[DFT-r2SCAN] Sr2P in No. 227: volume = 42 Å³/atom